Calculated properties

| formula | case | theory | remark | chemical shift of the O K absorption edge onset vs. the same atom with the defect absent [eV] | centre-of-gravity shift of the O K-edge absorption spectrum with respect to the same atom in the defect-free cell [eV] |
|---|---|---|---|---|---|
| InGaZnO4 in the amorphous phase | O atom (neighbours Ga at 1.85 Å (which has 4 O), Zn at 1.89 Å (3 O), Zn at 1.98 Å (4 O); 3.93 Å from the defect) at an O vacancy (charge +2; the missing O was bonded to 2 Ga and 1 Zn; nearest metals Zn at 1.8 Å, Ga at 2.2 Å, Ga at 2.3 Å, Zn at 2.9 Å and Zn at 3.4 Å) | LAK with a full core hole on r2SCAN geometries | such values missed their lab check; a learned potential made the glass | 0.40 | 0.25 |